[GAM] Hf₂Zr₂CN in Cmmm, (100) slab, film thickness 3.8 Å: N(E) within ~0.2 eV of EF = 1.077 states/eV per atom
[vdW-DF2] AuAg₅Zn₆ in Cmmm, (010) slab, film thickness 13.1 Å: N(E) within ~0.2 eV of EF = 0.314 states/eV per atom
[HSE06] HfAg in P4/nmm: N(E) within ~0.2 eV of EF = 0.448 states/eV per atom, Fermi-surface average of vF = 5.303 10⁵ m/s
[HSE06] Pt₄Cu in I4/m, (110) slab, film thickness 12.9 Å: N(E) within ~0.2 eV of EF = 0.688 states/eV per atom